Q: What does PBE give for orthorhombic GePt2Si (space group Pmc21)?
A: The N(E) within ~0.4 eV of EF is 0.264 states/eV per atom.